r2SCAN run on Al3Cu4 (100) [C2/m], slab thickness = 4.2 Å (remark: doubtful: it includes the strain energy of another functional's geometry) finished: surface energy γ = 1.51 J m⁻²
PET-OMat-S (machine-learned potential) run on Ge2SeSn2Te3 (010) [Cm], slab thickness = 8.6 Å finished: surface energy γ = 0.18 J m⁻²
AM05 run on Al2Pd (111) [Fm-3m], slab thickness = 10.3 Å (remark: doubtful: it includes the strain energy of another functional's geometry) finished: surface energy γ = 1.28 J m⁻²
rev-vdW-DF2 run on GeSiTi (010) [Fdd2], slab thickness = 6.5 Å (remark: doubtful: it includes the strain energy of another functional's geometry) finished: surface energy γ = 1.90 J m⁻²
PBE run on L10 NiZn (110) [P4/mmm], slab thickness = 3.8 Å finished: surface energy γ = 1.51 J m⁻²
PBE run on ZrSiC2 [P63mc], (10-10) surface, 11.4 Å film (remark: doubtful: it includes the strain energy of another functional's geometry) finished: surface energy γ = 1.01 J m⁻²
PBEsol run on zinc-blende InSb (110), slab thickness = 11.5 Å finished: surface energy γ = 0.45 J m⁻²
LDA run on LiAg2Ge [Fm-3m], (110) surface, 9.1 Å film (remark: doubtful: it includes the strain energy of another functional's geometry) finished: surface energy γ = 0.90 J m⁻²
r2SCAN run on Ba2S3 (110) [I41md], slab thickness = 8.3 Å finished: surface energy γ = 0.45 J m⁻²
PBEsol run on Cd2SeTe2Zn (11-20) [P3m1], slab thickness = 8.8 Å finished: surface energy γ = 0.28 J m⁻²
LDA run on Mo2W (001) [Fmmm], slab thickness = 13.3 Å finished: surface energy γ = 3.37 J m⁻²
PBE run on rock-salt LaSe (001), slab thickness = 9.2 Å finished: surface energy γ = 0.45 J m⁻²
LDA run on CGeSi2 (11-20) [P3m1], slab thickness = 3.4 Å (remark: doubtful: it includes the strain energy of another functional's geometry) finished: surface energy γ = 0.56 J m⁻²
PBEsol run on GaSc (110) [Pm-3m], slab thickness = 9.5 Å (remark: doubtful: it includes the strain energy of another functional's geometry) finished: surface energy γ = 1.33 J m⁻²
MACE-MPA-0+D3(BJ) (machine-learned potential) run on HfO4Ti (100) [C2/m], slab thickness = 5.1 Å finished: surface energy γ = 1.15 J m⁻²
MACE-MPA-0+D3(BJ) (machine-learned potential) run on Cd2SeTe (11-20) [R3m], slab thickness = 4.5 Å finished: surface energy γ = 0.33 J m⁻²
PBE run on MnP-type TeZr (001), slab thickness = 7.0 Å finished: surface energy γ = 0.74 J m⁻²
PBEsol run on CoP2 [P21/c], (100) surface, 10.1 Å film (remark: doubtful: it includes the strain energy of another functional's geometry) finished: surface energy γ = 1.42 J m⁻²
LDA run on Cd2SSe (11-20) [R3m], slab thickness = 6.4 Å (remark: doubtful: it includes the strain energy of another functional's geometry) finished: surface energy γ = 0.48 J m⁻²
PBE run on STe2Zr3 (10-10) [R32], slab thickness = 7.4 Å finished: surface energy γ = 1.00 J m⁻²
PET-OMat-S (machine-learned potential) run on AgInSe2 (100) [P4/nmm], slab thickness = 5.9 Å finished: surface energy γ = 0.40 J m⁻²
MACE-MPA-0 (machine-learned potential) run on WAs2 [C2/m], (100) surface, 15.8 Å film finished: surface energy γ = 1.27 J m⁻²
r2SCAN run on Ga2AlAs3 [Imm2], (010) surface, 18.1 Å film (remark: doubtful: it includes the strain energy of another functional's geometry) finished: surface energy γ = 0.71 J m⁻²
r2SCAN run on TaW (100) [Cmmm], slab thickness = 4.8 Å finished: surface energy γ = 3.67 J m⁻²
EAM (force field) run on γ-CuTi-type AgZr (110), slab thickness = 9.7 Å finished: surface energy γ = 1.30 J m⁻²
PBE run on rock-salt INa (110), slab thickness = 11.3 Å (remark: doubtful: it includes the strain energy of another functional's geometry) finished: surface energy γ = 0.19 J m⁻²
revPBE run on L12 Fe3Pd (111) [Pm-3m], slab thickness = 4.3 Å (remark: doubtful: it includes the strain energy of another functional's geometry) finished: surface energy γ = 1.66 J m⁻²
PBE run on CdHgTe2 (11-20) [R3m], slab thickness = 9.2 Å (remark: doubtful: it includes the strain energy of another functional's geometry) finished: surface energy γ = 0.14 J m⁻²
PBEsol run on CuP2 (001) [P21/c], slab thickness = 13.9 Å (remark: doubtful: it includes the strain energy of another functional's geometry) finished: surface energy γ = 1.31 J m⁻²
PBEsol run on PTa (110) [I41md], slab thickness = 7.0 Å finished: surface energy γ = 2.63 J m⁻²
PBE run on CaH4Sr (100) [Pmn21], slab thickness = 3.7 Å finished: surface energy γ = 0.47 J m⁻²
LDA run on Fe [Fm-3m], (111) surface, 9.8 Å film (remark: doubtful: it includes the strain energy of another functional's geometry) finished: surface energy γ = 3.28 J m⁻²; vs experiment: Fe (δ, Im-3m): mean surface energy 2.08 J/m² (at the melting point)